First-principles data

1. the reaction MoOCl3* + Si(CH3)3* → MoOCl2* + SiCl(CH3)3* on Mo(110): harmonic transition-state theory on RPBE//rev-vdW-DF2 (remark: only an estimate, as no saddle converged) log10 of the forward reaction rate per site in s⁻¹ at unit coverages and 200 °C -10.4, log10 of the forward reaction rate per site in s⁻¹ at unit coverages and 300 °C -6.4, log10 of the forward reaction rate per site in s⁻¹ at unit coverages and 400 °C -3.6, 300 °C reverse rate constant per site at unit coverages, log10(k/s⁻¹) -3.7
2. the reaction Ta(CH3OH)(CH3O)N* → Ta(CH3O)N* + CH3OH* on N-terminated ε-TaN(10-11): harmonic transition-state theory on r2SCAN+rVV10//rev-vdW-DF2 (remark: the same calculation in rev-vdW-DF2 missed its lab check on barriers; the barrier may be far too high, as the path may not begin at the reactant's lowest pose) log10 k_fwd (s⁻¹) at 200 °C 6.4, log10 k_fwd (s⁻¹) at 300 °C 7.9, log10 k_fwd (s⁻¹) at 400 °C 8.9, 300 °C reverse rate constant per site at unit coverages, log10(k/s⁻¹) 5.6
3. the reaction CCHCH2CCCHC* → CHCCCH2CHC* + C* on Ir(111): harmonic transition-state theory on rev-vdW-DF2 (remark: this method missed its lab check on barriers) log10 k_fwd (s⁻¹) at 200 °C -1.4, log10 k_fwd (s⁻¹) at 300 °C 1.2, log10 k_fwd (s⁻¹) at 400 °C 3.0, 300 °C reverse rate constant per site at unit coverages, log10(k/s⁻¹) 1.4
4. splitting of chemisorbed CH2CH into adsorbed C2H2 and a hydrogen adatom on Si-terminated NiSi2(111): harmonic transition-state theory on r2SCAN+rVV10//rev-vdW-DF2 (remark: the same calculation in rev-vdW-DF2 missed its lab check on barriers) log10 k_fwd (s⁻¹) at 200 °C -2.2, log10 k_fwd (s⁻¹) at 300 °C 0.3, log10 k_fwd (s⁻¹) at 400 °C 2.0, 300 °C reverse rate constant per site at unit coverages, log10(k/s⁻¹) 3.3
5. the reaction Mo(N(CH3)2)3(NH2)* → Mo(N(CH3)2)3* + NH2* on Mo/N-terminated β-Mo2N(001): harmonic transition-state theory on RPBE//rev-vdW-DF2 log10 k_fwd (s⁻¹) at 200 °C 10.7, log10 k_fwd (s⁻¹) at 300 °C 11.3, log10 k_fwd (s⁻¹) at 400 °C 11.7, 300 °C reverse rate constant per site at unit coverages, log10(k/s⁻¹) 5.3
6. the reaction AlH3Cl* + NiCl* → AlH2Cl* + NiHCl* on Al/Ni-terminated NiAl(110): harmonic transition-state theory on r2SCAN+rVV10//rev-vdW-DF2 (remark: the same calculation in rev-vdW-DF2 missed its lab check on barriers) log10 of the forward reaction rate per site in s⁻¹ at unit coverages and 200 °C 9.8, log10 of the forward reaction rate per site in s⁻¹ at unit coverages and 300 °C 10.4, log10 of the forward reaction rate per site in s⁻¹ at unit coverages and 400 °C 10.9, 300 °C reverse rate constant per site at unit coverages, log10(k/s⁻¹) 8.4
7. the reaction Ti(C2H5)I3* + H* → TiI3* + C2H6* on Al-terminated γ-TiAl(110): harmonic transition-state theory on r2SCAN+rVV10//rev-vdW-DF2 (remark: the same calculation in rev-vdW-DF2 missed its lab check on barriers; a much lower path may exist; the slab's lower magnetic state isn't used) log10 of the forward reaction rate per site in s⁻¹ at unit coverages and 200 °C -2.6, log10 of the forward reaction rate per site in s⁻¹ at unit coverages and 300 °C 0.2, log10 of the forward reaction rate per site in s⁻¹ at unit coverages and 400 °C 2.2, 300 °C reverse rate constant per site at unit coverages, log10(k/s⁻¹) -1.5
8. surface reaction Ni(CO)4(ads) + O(ads) → Ni(CO)3(ads) + CO2(ads) on Ni(111): harmonic transition-state theory on optB88-vdW//rev-vdW-DF2 (remark: the same calculation in rev-vdW-DF2 missed its lab check on barriers; the barrier may be far too high, as the path may not begin at the reactant's lowest pose; only an estimate, as no saddle converged; a reactant or product has no intact minimum) log10 of the forward reaction rate per site in s⁻¹ at unit coverages and 200 °C 2.1, log10 of the forward reaction rate per site in s⁻¹ at unit coverages and 300 °C 3.9, log10 of the forward reaction rate per site in s⁻¹ at unit coverages and 400 °C 5.2
9. RhCl(PF3)2* → RhCl(PF3)* + PF3* on NH-precovered Rh(111) (5.7 NH/nm²), 1.57 nm² cell: harmonic transition-state theory on optB88-vdW//rev-vdW-DF2 (remark: the same calculation in rev-vdW-DF2 missed its lab check on clean surfaces' barriers; the barrier may be too high, as the path starts above the reactants' lowest state; an earlier saddle may be higher; may be too fast, as any rise to the separated fragments isn't counted) log10 k_fwd (s⁻¹) at 200 °C 4.6, log10 k_fwd (s⁻¹) at 300 °C 5.9, log10 k_fwd (s⁻¹) at 400 °C 6.8, log10 of the probability of reaction per impinging gas molecule at 300 °C, provided the layer does not block it 0.0
10. AlClF2* → AlClF* + F* on Al/Rh-terminated RhAl(110): harmonic transition-state theory on optB88-vdW//rev-vdW-DF2 (remark: the same calculation in rev-vdW-DF2 missed its lab check on barriers) log10 k_fwd (s⁻¹) at 200 °C 7.0, log10 k_fwd (s⁻¹) at 300 °C 8.0, log10 k_fwd (s⁻¹) at 400 °C 8.8, 300 °C reverse rate constant per site at unit coverages, log10(k/s⁻¹) 11.4, log₁₀ of the surface reaction probability per collision from the gas phase at 300 °C 0.0
11. decomposition of adsorbed CNH2 to adsorbed NH2 and adsorbed atomic carbon on Al-terminated RuAl(100): harmonic transition-state theory on RPBE//rev-vdW-DF2 log10 k_fwd (s⁻¹) at 200 °C 7.5, log10 k_fwd (s⁻¹) at 300 °C 8.6, log10 k_fwd (s⁻¹) at 400 °C 9.4, 300 °C reverse rate constant per site at unit coverages, log10(k/s⁻¹) -0.2
12. reaction Sc(cyclo[CCHCHCHCH])* → Sc* + cyclo[CCHCHCHCH]* on Al/Sc-terminated Al3Sc(111) precovered with 13.8 Al per nm², 1.16 nm² cell: harmonic transition-state theory on rev-vdW-DF2 (remark: this method missed its lab check on clean surfaces' barriers; the surface itself rearranges; DFT didn't follow the whole path) log10 k_fwd (s⁻¹) at 200 °C -12.3, log10 k_fwd (s⁻¹) at 300 °C -7.9, log10 k_fwd (s⁻¹) at 400 °C -4.7
13. CH3CH(O)CH2NC* -> CH2CH(O)CH2NC* + H* on δ-Ni2Si(100) with Ni termination, in the b < a < c setting: harmonic transition-state theory on rev-vdW-DF2 (remark: this method missed its lab check on barriers) log10 k_fwd (s⁻¹) at 200 °C 3.7, log10 k_fwd (s⁻¹) at 300 °C 5.4, log10 k_fwd (s⁻¹) at 400 °C 6.5, 300 °C reverse rate constant per site at unit coverages, log10(k/s⁻¹) 9.5
14. C2H2* → CHC* + H* on Co/Si-terminated CoSi(100): harmonic transition-state theory on r2SCAN+rVV10//rev-vdW-DF2 (remark: the same calculation in rev-vdW-DF2 missed its lab check on barriers; the slab's lower magnetic state isn't used) log10 k_fwd (s⁻¹) at 200 °C 6.7, log10 k_fwd (s⁻¹) at 300 °C 7.9, log10 k_fwd (s⁻¹) at 400 °C 8.7, 300 °C reverse rate constant per site at unit coverages, log10(k/s⁻¹) 11.1, log₁₀ of the surface reaction probability per collision from the gas phase at 300 °C 0.0
15. decomposition of adsorbed CCCCC to adsorbed CCCC and adsorbed atomic carbon on Al-terminated Al3Ta(110): harmonic transition-state theory on r2SCAN+rVV10//rev-vdW-DF2 (remark: the same calculation in rev-vdW-DF2 missed its lab check on barriers) log10 k_fwd (s⁻¹) at 200 °C -3.6, log10 k_fwd (s⁻¹) at 300 °C -0.8, log10 k_fwd (s⁻¹) at 400 °C 1.2, 300 °C reverse rate constant per site at unit coverages, log10(k/s⁻¹) 8.3
16. breakup of surface-bound SiH3 into surface-bound SiH2 and H fragments on (021)-oriented, Si-terminated C49 TiSi2 (crystal axes chosen so that a < c < b): harmonic transition-state theory on optB88-vdW//rev-vdW-DF2 (remark: the same calculation in rev-vdW-DF2 missed its lab check on barriers) log10 k_fwd (s⁻¹) at 200 °C 7.6, log10 k_fwd (s⁻¹) at 300 °C 8.6, log10 k_fwd (s⁻¹) at 400 °C 9.2, 300 °C reverse rate constant per site at unit coverages, log10(k/s⁻¹) 8.9